Simulation summary

formula, space group, functional, range-separation parameter [Å⁻¹]
orthorhombic SnSe, "Pnma, no. 62", a fit to the RPA's screening (on r2SCAN's bands), 1.20
SnP2Se6, "P-31c, no. 163", a fit to the RPA's screening (on r2SCAN's bands), 1.20